DFT results

Compound	Space group	Functional	Remark	Largest site-resolved magnetic moment [μB]	Saturation magnetization [T]	Absolute spin polarisation at the Fermi level [%]	FM stabilisation energy against the most favourable competing order [meV per magnetic atom]
CoGa	R-3	r2SCAN meta-GGA	the magnetic order is undecided	2.10	0.18	25	-1